| compound | space group | system | theory | remark | E<sub>form</sub> [eV] |
|---|---|---|---|---|---|
| hexagonal Co<sub>3</sub>N (tricobalt nitride) | #182 | V<sub>Co</sub>[0], Co-rich | r²SCAN | - | 0.6 |
| orthorhombic Cu<sub>3</sub>Sn | #63 | V<sub>Cu</sub>[0], site 8g at 0.25 0.86 0.25, Cu-rich | r²SCAN | - | 0.3 |
| orthorhombic inverse perovskite Ca<sub>3</sub>SiO | #62 | V<sub>Ca</sub>[0], site 4c at -0.0 0.25 0.04, Ca-rich | r²SCAN | - | 1.6 |
| tetragonal Cs<sub>3</sub>CoBr<sub>5</sub> | #140 | V<sub>Br</sub>[0], site 16l at 0.15 0.65 0.34, Br-rich | r²SCAN+U+rVV10 | - | 2.9 |
| monoclinic Ga<sub>7</sub>BN<sub>8</sub> | #8 | V<sub>N</sub>[0], site 4b at 0.08 0.28 0.53, N-rich | r²SCAN | - | 3.0 |
| cubic ZrRu<sub>3</sub>C | #221 | V<sub>C</sub>[0], C-rich | r²SCAN | - | -0.2 |
| orthorhombic Ba<sub>2</sub>IrO<sub>5</sub> | #62 | V<sub>O</sub>[0], site 8d at 0.18 0.01 0.62, O-rich | r²SCAN | - | 2.4 |
| orthorhombic BaCuTe<sub>2</sub>O<sub>7</sub> | #40 | V<sub>O</sub>[0], site 4b at 0.25 0.48 0.97, O-rich | r²SCAN | - | 2.0 |
| tetragonal YCu<sub>2</sub>Ge<sub>2</sub> | #139 | V<sub>Y</sub>[0], Y-rich | r²SCAN | - | 4.0 |
| orthorhombic MgTi<sub>3</sub>N<sub>4</sub> | #65 | V<sub>N</sub>[0], site 4i at 0 0.25 0, N-rich | r²SCAN | - | 3.3 |
| trigonal Ac<sub>3</sub>Al<sub>2</sub>RhO<sub>9</sub> | #164 | V<sub>Al</sub>[0], Al-rich | r²SCAN | - | 8.3 |
| Ta3B4 | Immm | neutral Ta vacancy, site 2a at 0 0 0, Ta-rich | r²SCAN | - | 2.4 |
| tetragonal CaPdBN | #129 | V<sub>N</sub>[0], N-rich | r²SCAN | - | 3.9 |
| tetragonal Zr<sub>5</sub>Te<sub>4</sub> | #87 | V<sub>Te</sub>[0], Te-rich | r²SCAN | - | 4.1 |
| triclinic KPr(SO<sub>4</sub>)<sub>2</sub> | #2 | V<sub>O</sub>[0], site 2i at 0.17 0.88 0.1, O-rich | r²SCAN | - | 3.0 |
| BaNiO3-type barium titanium selenide | - | V<sub>Se</sub>[0], Se-rich | r²SCAN+rVV10 | Another defect let the crystal relax to a form that is 11 meV per atom lower, so the crystal is unstable at 0 K, and these numbers are for the undistorted form | 0.4 |
| hexagonal SmMgPt | #189 | V<sub>Pt</sub>[0], site 2d at 1/3 2/3 0.5, Pt-rich | r²SCAN | - | 3.1 |
| triclinic AgRhF<sub>6</sub> | #2 | V<sub>F</sub>[0], site 2i at 0.12 0.57 0.28, F-rich | r²SCAN | - | 2.7 |
| rhombohedral CdZnTe<sub>2</sub> | #160 | V<sub>Zn</sub>[0], Zn-rich | r²SCAN+rVV10 | - | 2.4 |
| YIr4B4 | P42/n | neutral B vacancy, B-rich | r²SCAN | - | 1.4 |
| tetragonal FeRh<sub>4</sub>CuIn<sub>2</sub> | #123 | V<sub>In</sub>[0], site 1c at 0.5 0.5 0, In-rich | r²SCAN | ends as Rh on In's site beside a vacancy of Rh | 3.0 |
| hexagonal Nb<sub>3</sub>Te<sub>4</sub> | #176 | V<sub>Te</sub>[0], site 2c at 1/3 2/3 0.25, Te-rich | r²SCAN+rVV10 | - | 3.0 |
| rhombohedral Ba<sub>8</sub>As<sub>4</sub>Br<sub>3</sub>Cl | #166 | V<sub>Ba</sub>[0], site 18h at 0.17 0.83 0.59, Ba-rich | r²SCAN+rVV10 | - | 4.8 |
| orthorhombic YCoC<sub>2</sub> | #38 | V<sub>C</sub>[0], C-rich | r²SCAN | - | 1.6 |
| Ge2As2Te5 | P-3m1 | neutral As vacancy, As-rich | r²SCAN+rVV10 | Another defect let the crystal relax to a form that is 4 meV per atom lower, so the crystal is unstable at 0 K, and these numbers are for the undistorted form | -0.1 |
| Sc2Mo3O12 | Pbcn | neutral Mo vacancy, site 4c at 0 0.98 0.25, Mo-rich | r²SCAN | - | 12.2 |
| triclinic C<sub>20</sub>H<sub>20</sub>F<sub>6</sub>O<sub>4</sub>PS<sub>12</sub> | #2 | V<sub>H</sub>[0], site 2i at 0.22 0.32 0.12, H-rich | r²SCAN+rVV10 | - | 1.5 |
| monoclinic Sb<sub>4</sub>Se<sub>3</sub>S<sub>3</sub> | #11 | V<sub>Se</sub>[0], site 2e at 0.44 0.25 0.37, Se-rich | r²SCAN+rVV10 | - | 1.8 |
| chalcopyrite copper gallium telluride | - | V<sub>Cu</sub>[0], Cu-rich | r²SCAN+rVV10 | - | 0.1 |
| hexagonal antiperovskite Ba3SbN | P63/mmc | neutral N vacancy, N-rich | r²SCAN+rVV10 | - | 2.8 |
| double perovskite Ba<sub>2</sub>ScTaO<sub>6</sub> | #225 | V<sub>Ta</sub>[0], Ta-rich | r²SCAN | - | 17.2 |
| monoclinic CrF<sub>2</sub> (chromium difluoride) | #14 | V<sub>Cr</sub>[0], Cr-rich | r²SCAN+U | - | 1.7 |